First-principles data

Formula  Symmetry  System  measured  Theory  Remark  Result
WAu₉Sn₂  R3  dopants on mutually distant sites  -  PBEsol  -  electronic DOS in a window of about ±0.4 eV centered on the Fermi energy 0.476 states/eV per atom
Fr₂BiF₆  -  thin film exposing the (101̄1) face, ~8 Å thick, indexed on the ordered crystal's axes, outermost F replaced by Br  -  HISS  -  calculated VBM–CBM gap 0.00 eV
Ca₂MgSe₃  Immm  (100) facet, t_film = 8.1 Å  -  PET-OMat-S+D3(BJ) (machine-learned potential)  -  surface energy 0.99 J/m^2
RhCu₅  P4/mmm  (110) facet, t_film = 11.0 Å  -  r²SCAN+SOC  -  work function Φ 4.73 eV
GaAl₂As₃  Pmn2₁  (100) facet, t_film = 4.0 Å  -  HISS  doubtful: it includes the strain energy of another functional's geometry  surface energy 0.67 J/m^2
BeAg₂GeS₄  I4̄  -  -  rev-vdW-DF2  -  calculated maximum bandgap in the neighbourhood of the Fermi energy 1.467 eV; calculated energy separation between the highest filled and lowest empty states 1.467 eV
Ti4AlSnC2  P-6m2  (11-20) surface, 4.6 Å film  -  HSE06  -  work function Φ 3.59 eV
Ba₂Zn₂GeSn  P6̄m2  -  -  PBEsol  -  volume per atom 28.7 Å^3/atom
Au₂In  Cmc2₁  Cd substituting for In (CdIn), substitution level 1/12  -  r2SCAN  doubtful  energy of substitution 0.10 eV
Ni₂InBi  P6̄m2  Sn substituting for Bi (SnBi) (site 1 of 2), substitution level 1/9  -  PBEsol  -  electronic DOS in a window of about ±0.4 eV centered on the Fermi energy 0.637 states/eV per atom
Y₄C₅  Pbam  Hf substituting for Y (HfY) (5-fold site), substitution level 1/16  -  HSE06  -  energy of substitution -0.54 eV
Ir₆SnGe₂B₆  Fmmm  -  -  PBEsol  -  volume per atom 12.0 Å^3/atom
Ba₂UCu₂S₅  C2/m  neutral Li interstitial (Liᵢ), supercell of 30 atoms  -  PBEsol  -  total spin magnetic moment of the cell 7 Bohr magnetons; maximum spin magnetic moment on a single atom 1.914 Bohr magnetons
CsRb4Br5  Immm  Sr substituting for Rb (site 2 of 2), 1 in 12  -  HSE06  doubtful: it includes the strain energy of another functional's geometry  energy of substitution 0.97 eV
TiNb₂WAl₁₂  Cmm2  neutral vacancy on the Nb sublattice (VNb) (site 1 of 2), supercell of 48 atoms  -  r²SCAN-L  -  electronic DOS in a window of about ±0.4 eV centered on the Fermi energy 0.261 states/eV per atom
TlCdSb  -  thin film exposing the (010) face, slab thickness of about 10 Å  -  PBEsol  -  lattice parameter a 8.078 angstrom; lattice parameter b 8.391 angstrom; average nearest-neighbor distance 2.944 angstrom; vertical distance between the top and bottom atoms 7.698 angstrom
Pd₃Cu₂  P4/mmm  (110) facet, t_film = 7.7 Å  -  PBEsol  -  work function Φ 5.13 eV
Ti₅MnIr₆  P2/m  (001) facet, t_film = 19.8 Å  -  r2SCAN  not the ground state  work function Φ 4.49 eV
IrCo₄Al₅  Cmmm  neutral Co-on-Al antisite defect (CoAl) (next to 6 Al, 6 Co and 2 Ir), relative to the pure elements, supercell of 40 atoms  -  PBEsol  -  formation enthalpy 2.04 eV
shandite-type Pd₃Pb₂Se₂  -  neutral vacancy on the Se sublattice (VSe), relative to the pure elements, supercell of 28 atoms  -  MS-B86bl  doubtful: it includes the strain energy of another functional's geometry  formation enthalpy 2.03 eV
SnS (tin(II) sulfide)  Cmc2₁  nanosheet, layer count 2  SnS (Pnma): ionisation energy 4.71 eV (single crystal, 300 K, XPS)  r²SCAN+rVV10  -  IP 4.90 eV
Ca₂Cu₄Zn₃Al  P4̄m2  neutral vacancy on the Ca sublattice (VCa), supercell of 30 atoms  -  r²SCAN+D3(BJ)  -  electronic DOS in a window of about ±0.4 eV centered on the Fermi energy 0.410 states/eV per atom
MgCu₂Zn₄  I4/mmm  Mn substituting for Mg (MnMg), substitution level 1/4  -  PET-OMat-S (machine-learned potential)  -  energy of substitution 0.65 eV
Ba₂Zr₆O₁₃  C2/m  neutral vacancy on the Zr sublattice (VZr) (site 2 of 3), relative to the pure elements, supercell of 42 atoms  -  PBEsol  -  formation enthalpy 0.74 eV